Simulation summary

BaPbSn2O6 (space group P4/mmm, tetragonal), lattice parameters set to BaPbTi2O6 values by MS2 -> hole mass (harmonic mean over directions) 0.914 m_e
Cs2GeSe3 (space group C2/m) by DFT (LDA) -> hole mass (harmonic mean over directions) 1.245 m_e
Sb2PClI2 (space group Pmc21, orthorhombic), lattice parameters set to Sb2AsClI2 values by DFT (LDA) -> hole mass (harmonic mean over directions) 0.983 m_e
CuAu-I Al0.5In0.5As, uniaxial [110] strain of +1.6% by DFT-PBEsol -> hole mass (harmonic mean over directions) 0.103 m_e, energy relative to the unstrained cell 1.196 meV/atom, uniaxial stress, positive in tension 0.977 GPa
PtZrTiS6, sheet by DFT-r2SCAN -> hole mass (harmonic mean over directions) 0.452 m_e
MgCo2O4 (magnesium cobaltite) (space group Pmmn, orthorhombic), ε_biax = -3.6% in the (100) plane by DFT-r2SCAN (remark: doubtful) -> hole mass (harmonic mean over directions) 3.169 m_e
ordered Cd0.6Zn0.4Se (space group R3m, rhombohedral), ε_biax = +1% in the (11-20) plane by DFT-r2SCAN -> hole mass (harmonic mean over directions) 0.288 m_e, energy relative to the unstrained cell 1.332 meV/atom, mean in-plane stress, positive in tension 0.932 GPa
ordered Mg0.5Zn0.5O (space group R3m, rhombohedral), ε_biax = -1.2% in the (0001) plane by r²SCAN+D3(BJ)-ATM (remark: doubtful) -> hole mass (harmonic mean over directions) 0.850 m_e
ScTaO4 (scandium tantalate) (space group P21, monoclinic), ε_biax = +4.5% in the (100) plane by DFT-PBEsol -> hole mass (harmonic mean over directions) 1.013 m_e, energy relative to the unstrained cell 48.37 meV/atom, mean in-plane stress, positive in tension 14.66 GPa
ordered KCl0.5Br0.5 (space group P4/mmm, tetragonal) by RPBE -> hole mass (harmonic mean over directions) 1.876 m_e
ordered Ge0.5Si0.5O2 (space group C2, monoclinic), (001) in-plane biaxial strain of +2.4%, no out-of-plane cell relaxation by GLLB-SC (remark: doubtful) -> hole mass (harmonic mean over directions) 4.618 m_e
CdZn3Se2Te2 (space group Pm), +2.4% biaxial strain in the (001) plane by DFT-PBEsol (remark: doubtful) -> hole mass (harmonic mean over directions) 0.452 m_e
CuGaCl4 (space group Cmmm), at 6 GPa by rev-vdW-DF2 (remark: doubtful: the gap is so narrow that the bands may be inverted) -> hole mass (harmonic mean over directions) 1.942 m_e
HgGaS2Cl (space group P2/m, monoclinic) by DFT-PBE -> hole mass (harmonic mean over directions) 0.746 m_e
Sc2AlInN4 (space group Pmm2) by DFT-PBE (remark: doubtful) -> hole mass (harmonic mean over directions) 0.603 m_e
Sr2TiMnO6 (space group Fm-3m, cubic), sheared by +5.4% between the [001] and [110] axes by DFT (LDA) (remark: doubtful) -> hole mass (harmonic mean over directions) 2.679 m_e
MoSeTe (space group P-6m2, hexagonal), ε_biax = +0.5% in the (0001) plane by DFT (LDA) (remark: doubtful) -> hole mass (harmonic mean over directions) 0.985 m_e
SiBr4 (tetrabromosilane) (space group P21/c, monoclinic), under 1.5 GPa pressure by DFT (LDA) (remark: doubtful) -> hole mass (harmonic mean over directions) 2.213 m_e
α-SnCN2H5I3 (space group Amm2, orthorhombic), uniaxial [010] strain of +3% by DFT (LDA) -> hole mass (harmonic mean over directions) 0.053 m_e, energy relative to the unstrained cell 0.535 meV/atom, uniaxial stress, positive in tension 0.355 GPa
HfSnO4 (space group P21, monoclinic), lattice parameters set to HfTiO4 values by DFT-PBEsol (remark: doubtful) -> hole mass (harmonic mean over directions) 2.696 m_e
Sc2AsPO8 (space group I-4m2), +1.5% biaxial strain in the (001) plane by DFT-PBEsol -> hole mass (harmonic mean over directions) 2.839 m_e, energy relative to the unstrained cell 3.365 meV/atom, mean in-plane stress, positive in tension 3.353 GPa
YInGa4Al2N8 (space group Pm), +2.4% uniaxial strain along [100], other dimensions held by DFT-PBEsol -> hole mass (harmonic mean over directions) 0.845 m_e, energy relative to the unstrained cell 5.914 meV/atom, uniaxial stress, positive in tension 6.481 GPa
Ge4S2SeTe (space group Pm), -1% biaxial strain in the (001) plane by DFT (LDA) -> hole mass (harmonic mean over directions) 0.511 m_e
Sc2GaAlN4 (space group P3m1) by DFT-PBEsol (remark: doubtful) -> hole mass (harmonic mean over directions) 0.817 m_e